First-principles data

| Formula | Case | Method | Remark | Thermochemical threshold at 0 K [eV] |
|---|---|---|---|---|
| the gas-phase dissociative electron attachment e⁻ + RhCl(CO) → RhCl⁻ + CO | - | CCSD(T)//ωB97X-D3(BJ) | not checked against measurements; a ground state's spin is unsure | 0.37 |
| gas-phase dissociative electron attachment e⁻ + MoO(Me-amd) → MoO + Me-amd⁻ | Me-amd: N,N'-dimethylacetamidinato | PBE0-D3(BJ)//ωB97X-D3(BJ) | not checked against measurements | 2.91 |
| gas-phase dissociative ionization e⁻ + TeCl(OiPr) → TeCl⁺ + OiPr + 2 e⁻ | - | CCSD(T)//ωB97X-D3(BJ) | not checked against measurements | 11.26 |
| the gas-phase dissociative ionization e⁻ + CH2=CHCN → CH2CCN + H⁺ + 2 e⁻ | parent molecule: acrylonitrile | B2GP-PLYP-D3(BJ)//ωB97X-D3(BJ) | this method's mean absolute error is over its lab check's limit; spin-contaminated | 18.10 |
| PH3⁺ + Ni(CO)2 + 2e⁻ fragmentation channel of gas-phase Ni(CO)2(PH3) under electron impact | - | ωB97M-V//ωB97X-D3(BJ) | not checked against measurements | 10.93 |
| electron-impact dissociative attachment of PH2(OH) gas forming PH(OH) and H⁻ | - | PBE0-D3(BJ)//ωB97X-D3(BJ) | not checked against measurements | 2.52 |
| electron-attachment-induced fragmentation of vapor-phase InHBr into InH⁻ and neutral Br | - | ωB97M-V//ωB97X-D3(BJ) | not checked against measurements | 1.88 |
| the gas-phase dissociative ionization e⁻ + Mn(OH)(CO)3 → Mn(CO)3⁺ + OH + 2 e⁻ | - | ωB97M-V//ωB97X-D3(BJ) | not checked against measurements | 10.42 |
| the gas-phase ion-pair formation e⁻ + IrOF4 → IrOF3⁺ + F⁻ + e⁻ | - | ωB97M-V//ωB97X-D3(BJ) | not checked against measurements | 10.63 |
| gas-phase dissociative electron attachment e⁻ + NiH(acac) → Ni(acac) + H⁻ | acac: acetylacetonato | PBE0-D3(BJ)//ωB97X-D3(BJ) | not checked against measurements | 1.75 |
| gas-phase dissociative ionization e⁻ + InH2(tBu) → InH2 + tBu⁺ + 2 e⁻ | - | ωB97M-V//ωB97X-D3(BJ) | not checked against measurements | 8.82 |
| gas-phase dissociative ionization e⁻ + Rh(EtCp)(C2H4)2 → Rh(C2H4)2⁺ + EtCp + 2 e⁻ | - | r2SCAN-D4//ωB97X-D3(BJ) | not checked against measurements; a ground state's spin is unsure | 10.23 |
| the gas-phase dissociative electron attachment e⁻ + SiH3(dmp) → SiH2(dmp)⁻ + H | dmp: 3-dimethylaminopropyl | B2GP-PLYP-D3(BJ)//ωB97X-D3(BJ) | not checked against measurements | 2.72 |
| gas-phase dissociative electron attachment e⁻ + BCl2(OSiMe3) → BCl(OSiMe3)⁻ (as loosely held pieces) + Cl | - | ωB97M-V//ωB97X-D3(BJ) | not checked against measurements | 3.87 |
| gas-phase electron–CH2FCl collision process yielding the CH2Cl⁺ fragment ion, a neutral F atom and 2 free electrons | - | ωB97M-V//ωB97X-D3(BJ) | - | 13.36 |
| gas-phase ion-pair formation e⁻ + ZnCl(OEt) → Zn(OEt)⁺ + Cl⁻ + e⁻ | - | ωB97M-V//ωB97X-D3(BJ) | not checked against measurements | 9.08 |
| gas-phase ion-pair formation e⁻ + CH2=CHCN → C2H3⁺ + CN⁻ + e⁻ | parent molecule: acrylonitrile | B2GP-PLYP-D3(BJ)//ωB97X-D3(BJ) | not checked against measurements | 10.40 |
| gas-phase dissociative electron attachment e⁻ + PCl2(OEt) → PCl(OEt)⁻ + Cl | - | CCSD(T)//ωB97X-D3(BJ) | not checked against measurements | 2.42 |
| the gas-phase dissociative electron attachment e⁻ + SiHMe → SiMe + H⁻ | - | PBE0-D3(BJ)//ωB97X-D3(BJ) | not checked against measurements | 2.47 |
| gas-phase dissociative ionization e⁻ + Sc(MeCp) → Sc⁺ + MeCp + 2 e⁻ | - | B2GP-PLYP-D3(BJ)//ωB97X-D3(BJ) | not checked against measurements | 9.90 |
| the gas-phase ion-pair formation e⁻ + Ge(vinyl)2 → Ge(vinyl)⁺ + C2H3⁻ + e⁻ | - | B2GP-PLYP-D3(BJ)//ωB97X-D3(BJ) | not checked against measurements | 9.47 |
| the gas-phase dissociative electron attachment e⁻ + OsOCl2 → OsOCl + Cl⁻ | - | B2GP-PLYP-D3(BJ)//ωB97X-D3(BJ) | not checked against measurements; includes a large, rough spin-orbit shift | 0.29 |
| dissociative ionization of gaseous RuCl by electron impact to give Ru + Cl⁺ + 2 e⁻ | - | ωB97M-V//ωB97X-D3(BJ) | not checked against measurements; unsure, as CCSD(T) disagrees; includes a large, rough spin-orbit shift; an atom's spin-orbit lowering may be too small | 16.93 |
| dissociative electron capture by La(OH) to form La + OH⁻ in the gas phase | - | ωB97M-V//ωB97X-D3(BJ) | not checked against measurements; an atom's spin-orbit lowering may be too small | 3.69 |